DFT results

PW6B95-D3(BJ)//ωB97X-D3(BJ) gives the encounter complex for gas-phase conversion of CoCl₂ and SiH(CH₃)₃ into CoHCl and SiCl(CH₃)₃ by ligand exchange (S = 3/2) (remark: not checked against measurements) a ΔH(298 K) relative to separated reactants of -57.3 kJ/mol.
r2SCAN-D4//ωB97X-D3(BJ) gives the encounter complex for gas-phase conversion of CrO₂Cl₂ and AlI₃ into CrO₂ClI and AlClI₂ by ligand exchange (total electron spin 0) (remark: not checked against measurements) a ΔH(298 K) relative to separated reactants of -78.4 kJ/mol.